First-principles data

Compound  Symmetry  Theory  Result  observed
A15 V₃Ge  #223  DFT (r2SCAN)  formation energy -0.38 eV/atom  formation enthalpy = -141.2 kJ/mol (cubic, 298 K)
B2 CoGa  -  DFT (r2SCAN)  density 9.17 g/cm³; energy above competing phases -10 meV/atom; cohesive energy 3.97 eV/atom; states at Fermi level 0.31 per eV per atom  -
Co3Ni5  P2/m  DFT (r2SCAN)  formation energy 0.00 eV/atom  -
Cu2ZnSnTe2Se2  C2  DFT (r2SCAN)  density 5.84 g/cm³; energy above competing phases 35 meV/atom; cohesive energy 3.12 eV/atom  -
LaBi₃Ni₄O₁₂(11̄2) surface  #1  r²SCAN+U  surface energy 1.01 J/m2  -
AgZn₂AlSe₄  #121  r²SCAN+rVV10  bulk modulus 66 GPa  -
Na₂Ca₃I₈  #12  hybrid DFT (HSE06)  electronic permittivity 3.10; lowest optical vibration at Γ 30 cm⁻¹; highest vibration at Γ, with the longitudinal shift 217 cm⁻¹  -
Sr₂PtCu  #11  DFT (r2SCAN)  formation energy -0.54 eV/atom  -